formula  symmetry  system  method  result
Ni2Ga3 intermetallic  #164  (0001) plane strained biaxially by +2%  r²SCAN  electronic density of states near the Fermi level (within about 0.2 eV) 0.275 states/eV per atom; isotropically averaged Drude plasma energy 5.407 eV; ωp (basal plane) 5.794 eV; c-axis Drude plasma frequency 4.536 eV; ρ × λ (directional average) 13.69 10⁻¹⁶ Ω m²; ab-plane ρ × λ 12.02 10⁻¹⁶ Ω m²
HfTi2N3  I4/mmm  -  GGA-PBEsol  atomic volume 10 Å^3/atom
A15 OsNb3  #223  -  GGA-PBEsol  electronic density of states near the Fermi level (within about 0.2 eV) 0.658 states/eV per atom
indium(I) iodide (InI)  #63  -  PET-OMAD-S (machine-learned potential)  lowest zone-center optical phonon frequency (negative if imaginary) 30.44 1/cm
zinc-blende InP  F-43m  -1.5% uniaxial strain along [111]  PET-MAD-S 1.6 (machine-learned potential)  E(ε) − E(0) 1.764 meV per atom; σ_uniaxial (tensile > 0) -1.490 GPa
Ru3Ni  P-6m2  -  PET-OMAD-S (machine-learned potential)  atomic volume 13 Å^3/atom
hafnium tantalum niobium nitride HfTaNbN3  #107  -  GGA-PBEsol  electronic density of states near the Fermi level (within about 0.2 eV) 0.382 states/eV per atom
half-Heusler InLiGe  -  -  PET-OMAD-S (machine-learned potential)  G_VRH 31.01 GPa; Young's modulus E in the Hill approximation 75.87 GPa; elastic modulus C11 80.12 GPa; elastic modulus C12 28.50 GPa; elastic modulus C44 35.06 GPa; Poisson's ratio (Hill) 0.223